PbGeS2Se2, 2D form by HSEsol (remark: doubtful: this k-mesh is coarse for a metal) => workfunction 6.09 eV
InCr2FeO4I4, 2D form by PBEsol (remark: not the ground state; doubtful) => workfunction 5.11 eV
chromium ditelluride, 2D form, ε = +1.6% along the shortest lattice translation, zero transverse strain by PBEsol => workfunction 5.12 eV
SrSbSe2Br, 2D form by HSE06 (remark: doubtful: this k-mesh is coarse for a metal) => workfunction 5.09 eV
WZrS4, 2D form, in-plane uniaxial ε = -0.5%, ⊥ shortest lattice translation by PBEsol => workfunction 6.09 eV
NbSn2SSe5, 2D form by r2SCAN (remark: doubtful) => workfunction 5.46 eV
CuAlPBr, 2D form, in-plane strain: -1%, biaxial by PBE (remark: doubtful) => workfunction 4.39 eV
VS2, sheet, -2.4% biaxial strain in its plane by PBEsol => workfunction 5.49 eV
VZrSe4, 2D form, in-plane strain: +1.2%, biaxial by PBEsol => workfunction 5.53 eV
GeIn2STe3, 2D form by PBE => workfunction 4.93 eV
SbInSe2Te, 2D form by PBEsol => workfunction 5.57 eV
VSn2S6, 2D form, in-plane strain: -1%, biaxial by PBEsol (remark: doubtful) => workfunction 5.85 eV
TiSnS4, 2D form by LDA (remark: doubtful) => workfunction 6.56 eV
FeSbSe4, 2D form by PBE (remark: not the ground state) => workfunction 5.04 eV
TiSnS3Se, 2D form, in-plane strain: +2%, biaxial by PBE (remark: doubtful) => workfunction 6.19 eV
CeTe3, sheet, -1% biaxial strain in its plane by LDA => workfunction 4.74 eV